Simulation summary

Calculations on a (010)-oriented surface of MgMnBi2S4Cl2 [No. 12] (d_slab = 5.7 Å) with r²SCAN+rVV10 (remark: not the ground state) yield a VBM depth below vacuum of 5.25 eV. Calculations on MgZnTe2 [No. 62] with HSE06 hybrid DFT yield an E_form of -0.73 eV atom⁻¹. With GGA-PBEsol, we obtain for Co3Ga2Ge2 [Immm] a length of lattice vector a of 3.888 Å, a unit-cell edge length b of 4.026 Å and a c-axis length of 11.46 Å. Calculations on a (11-20)-oriented surface of La2RhAs2 [No. 194] (d_slab = 8.5 Å) with rev-vdW-DF2 yield a WF of 3.70 eV. With HSE12, we obtain for the (10-10) surface of Pb2Sn4S3Se3 [P-3m1] (10.8 Å film) a CBM depth below vacuum of 4.06 eV. With r²SCAN+D3(BJ), we obtain for a neutral missing Si atom in GeSiC2 [No. 160] (supercell size: 28 atoms, reference: pure elements) a defect formation energy of 4.27 eV. With GGA-PBEsol, we obtain for the (10-11) surface of BaV2F6 [P-31m] (14.3 Å film) (remark: not the ground state) a largest on-site spin moment of 2.363 Bohr magnetons. With HSE12s, we obtain for CoPt [No. 129] (remark: doubtful: the cells may be in different spin or electronic states, so their differences needn't come from the stated change) a net spin moment of 1.29 μB/atom. As measured, CoPt (CuAu type, P4/mmm) has a saturation moment per atom of 1 μB (0 K, ordered state). With WC, we obtain for Zr3PtPd2Al3 [No. 189] (remark: doubtful: it includes the strain energy of another functional's geometry) an E_form of -0.85 eV atom⁻¹. Calculations on Te incorporated on the W sublattice in WAs2 (tungsten diarsenide) [No. 12] (1 of 12 replaced) with r2SCAN meta-GGA yield a density of states N(E) averaged over approximately EF ± 0.4 eV of 0.373 states/eV per atom. With DFT-LDA, we obtain for Sb substituting for S in AgZn2MnS4 [I-42m] (1 in 16) a density of states N(E) averaged over approximately EF ± 0.4 eV of 0.291 states/eV per atom, a spin polarization near EF of 80.04 %, a total spin moment ms of the cell of 15 Bohr magnetons and a largest on-site spin moment of 3.744 Bohr magnetons. With DFT-LDA, we obtain for Tl incorporated on the Cd sublattice in Ag2CdSiS4 [No. 31] (1 of 4 replaced) (remark: doubtful: the moment doesn't fit the electron count, so bands are partly filled on this k-mesh) a total spin moment ms of the cell of 0.812 Bohr magnetons and a largest on-site spin moment of 0.104 Bohr magnetons.